{"compound": "bilayer of α-In2Se3-type In2S3 (fourfold side down) on α-In2Se3-type In2S3 (fourfold side up) with its upper layer shifted 1/6 of the cell's long diagonal from AcBbA AcCbA stacking", "system": "sites lettered from the bottom, anions in capitals, AcBbA BaAcB is at 1/3", "method": "r²SCAN+rVV10", "remark": "not checked against measurements; a layer's own planes slip at some shifts, so it may keep its form only by symmetry", "energy relative to AcBbA BaAcB stacking [meV per unit cell]": 42.74, "interlayer spacing between the facing atomic planes [Å]": 3.118}